{"compound": "trigonal RhPt2Ga2", "space_group": "P-3m1", "system": "(10-11) facet, film 8.8 angstroms in thickness", "method": "HSE06", "remark": "doubtful: it includes the strain energy of another functional's geometry", "γ_surf [J m-2]": 1.55}
{"compound": "hexagonal Y3NiGa3Sn2", "space_group": "P-62m", "system": "(10-10) facet, film 18.7 angstroms in thickness", "method": "SevenNet-0 (machine-learned potential)", "γ_surf [J m-2]": 0.82}
{"compound": "Ni2CuSb", "space_group": "Fm-3m", "system": "(110) surface, 8.3 Å film", "method": "PBEsol", "γ_surf [J m-2]": 1.14}
{"compound": "tetragonal FeRhPd", "space_group": "P4/nmm", "system": "(100) facet, film 6.7 angstroms in thickness", "method": "TM", "remark": "doubtful: it includes the strain energy of another functional's geometry", "γ_surf [J m-2]": 2.55}
{"compound": "tetragonal W2Mo", "space_group": "I4/mmm", "system": "(001) facet, film 9.4 angstroms in thickness", "method": "PET-OMAD-S (machine-learned potential)", "γ_surf [J m-2]": 4.27}
{"compound": "monoclinic ordered PbS0.4Se0.2Te0.4", "space_group": "C2/m", "system": "(010) facet, film 4.4 angstroms in thickness", "method": "PET-OMAD-S (machine-learned potential)", "γ_surf [J m-2]": 0.25}
{"compound": "trigonal SrAl2H2", "space_group": "P-3m1", "system": "(11-20) facet, film 11.3 angstroms in thickness", "method": "r2SCAN", "remark": "doubtful: it includes the strain energy of another functional's geometry", "γ_surf [J m-2]": 1.20}
{"compound": "tetragonal Y5ScCu4", "space_group": "P4/mmm", "system": "(110) facet, film 4.8 angstroms in thickness", "method": "HSE06", "remark": "doubtful: it includes the strain energy of another functional's geometry", "γ_surf [J m-2]": 1.01}